DFT results

Formula & Symmetry & Case & Functional & Remark & Arrhenius activation energy at 300 °C of the net-transport (not tracer) diffusivity of Li [eV] & Log10 of the net-transport (not tracer) diffusivity of Li in cm²/s at 100 °C & Log10 of the net-transport (not tracer) diffusivity of Li in cm²/s at 300 °C & Log10 of the net-transport (not tracer) diffusivity of Li in cm²/s at 400 °C & Prefactor of the net-transport (not tracer) diffusivity of Li [cm²/s] & Activation volume of the net-transport (not tracer) diffusivity of Li [atomic volumes] \\
\hline
Al3Li & Pm-3m & 0.2 at.% excess Al & r2SCAN + transition-state theory with r2SCAN vibrations & this method missed its lab check on diffusion in compounds; a lower path may exist & 1.96 & -25.9 & -17.1 & -14.5 & 1 & 1.04 \\